- InGaTe3 (Cc), (010) surface, slab: large: the study of adsorption in HSE06 (starting from r2SCAN's structures) CO adsorption energy (HSE06) -0.25 eV
- SnZnCuAgTe$_4$(110) (No. 82), slab: large: the study of adsorption in HSE06 (starting from r2SCAN's structures) CO adsorption energy (HSE06) -0.43 eV